compound; symmetry; case; functional; remark; result
RbCrC2O6; R-3; neutral vacant chromium site (Va(Cr)), 40-atom host supercell; TASK; -; "net spin moment of the cell 6.019 μB; largest spin moment on one atom 2.672 μB"
Sr2CuP2O8; C2/m; silicon substitutional on phosphorus (Si(P)), 1/4 substitution; DFT (r2SCAN); not the ground state; "net spin moment of the cell 1 μB; largest spin moment on one atom 0.392 μB"
TaV2MoO6; P1; N substituting for O (site 2 of 2), 1 in 18; DFT-PBEsol; doubtful; "net spin moment of the cell 8 μB; largest spin moment on one atom 1.512 μB"
Ag3PtF7; Cm; neutral platinum antisite on the silver site (Pt(Ag)) (8-fold site), 33-atom host supercell; BLYP; -; "net spin moment of the cell 0.998 μB; largest spin moment on one atom 0.451 μB"
PtS4F; P-1; oxygen substitutional on fluorine (O(F)), 1/4 substitution; EV93; doubtful; "net spin moment of the cell 0.331 μB; largest spin moment on one atom 0.056 μB"
KMnF3; Pnma; Fe substituting for Mn, 1 in 8; DFT (r2SCAN); not the ground state; "net spin moment of the cell 39 μB; largest spin moment on one atom 4.423 μB"
monoclinic Ba2CuSi2O7; -; neutral argon interstitial defect (Ar(i)), 24-atom host supercell; optPBE-vdW; -; "net spin moment of the cell 2 μB; largest spin moment on one atom 0.600 μB"
Cu2NiAsS4; I-42m; cobalt substitutional on nickel (Co(Ni)), 1/4 substitution; hybrid DFT (HSE06); -; "net spin moment of the cell 5.373 μB; largest spin moment on one atom 2.200 μB"
Bi3SbO7; P-1; cadmium substitutional on bismuth (Cd(Bi)) (6-fold site), 1/12 substitution; v2-sregTM; -; "net spin moment of the cell 1.029 μB; largest spin moment on one atom 0.169 μB"
thortveitite-type Sc2Si2O7; -; zinc substitutional on silicon (Zn(Si)), 1/8 substitution; DFT-PBEsol; -; "net spin moment of the cell 2 μB; largest spin moment on one atom 0.358 μB"
LiCrP2O7; P21; N substituting for O (site 1 of 7), 1 in 28; DFT-PBEsol; -; "net spin moment of the cell 11 μB; largest spin moment on one atom 2.492 μB"
FeCo3Si4; R3; neutral vacant iron site (Va(Fe)), 32-atom host supercell; hybrid DFT (HSE06); doubtful; net spin moment of the cell 10 μB
InAl5N6; P3m1; C substituting for N (site 2 of 6), 16.7% C; DFT (LDA); doubtful; "net spin moment of the cell 0.163 μB; largest spin moment on one atom 0.144 μB"
KScTl2I6; R3; tellurium substitutional on iodine (Te(I)) (site 1 of 2), 1/18 substitution; DFT (r2SCAN); -; "net spin moment of the cell 1 μB; largest spin moment on one atom 0.438 μB"
PbZrO3; Imma; neutral oxygen self-interstitial (O(i)), 30-atom host supercell; r2SCAN+rVV10; -; "net spin moment of the cell 2 μB; largest spin moment on one atom 1.059 μB"
Rb2PdF2Cl2; Pmm2; neutral vacant chlorine site (Va(Cl)), 28-atom host supercell; DFT-PBEsol; -; "net spin moment of the cell 1 μB; largest spin moment on one atom 0.573 μB"
Ca2Ni2OF11; P1; distant dopant pair; DFT-PBEsol; -; "net spin moment of the cell 2 μB; largest spin moment on one atom 0.756 μB; interaction energy of the pair (negative for attraction) -0.011 eV"
CsBi2Br7; P-1; lead substitutional on bismuth (Pb(Bi)) (site 2 of 2), 1/8 substitution; DFT-PBEsol; -; "net spin moment of the cell 1 μB; largest spin moment on one atom 0.166 μB"
Cs2SnCl4Br2; I4/mmm; neutral cesium self-interstitial (Cs(i)), 36-atom host supercell; DFT (r2SCAN); doubtful: the moment doesn't fit the electron count, so bands are partly filled on this k-mesh; "net spin moment of the cell 0.750 μB; largest spin moment on one atom 0.101 μB"
alpha-quartz GeO2; P3121; Pt substituting for Ge, 1 in 9; r2SCAN+rVV10; -; "net spin moment of the cell 2 μB; largest spin moment on one atom 0.955 μB"
YAlGeO5; Pbam; gallium substitutional on germanium (Ga(Ge)), 1/4 substitution; DFT (r2SCAN); -; "net spin moment of the cell 1 μB; largest spin moment on one atom 0.199 μB"
stannite Cu2HgSnTe4; -; chromium substitutional on tin (Cr(Sn)), 1/4 substitution; DFT-PBEsol; -; "net spin moment of the cell 2.067 μB; largest spin moment on one atom 2.768 μB"
anorpiment (As2S3); -; lead substitutional on arsenic (Pb(As)) (site 1 of 4), 1/16 substitution; HSE06+D3(BJ); doubtful; net spin moment of the cell 1 μB
NiAs-type BaO; -; lutetium substitutional on barium (Lu(Ba)), 1/18 substitution; HSE06+SOC; doubtful; net spin moment of the cell 0.999 μB